In6Al2P7Sb (R3m), neutral In vacancy (site 6 of 6), 48-atom cell | LC-ωPBE (remark: doubtful) | theoretical largest eigenvalue gap in the neighborhood of the Fermi level 1.111 eV